First-principles data

IrRh [I41/amd] by DFT (r2SCAN) -> average DOS within approximately ±0.2 eV of the Fermi level 1.006 states/eV per atom, average electron speed at the Fermi level 5.370 10⁵ m/s, orientationally averaged unscreened plasma frequency 8.762 eV, unscreened plasma energy in the basal plane 9.116 eV, c-axis unscreened plasma energy 8.007 eV, orientationally averaged ρλ figure of merit 4.252 10⁻¹⁶ Ω m²
Zr2SSe2Te [P3m1] by DFT (LDA) -> average DOS within approximately ±0.2 eV of the Fermi level 0.238 states/eV per atom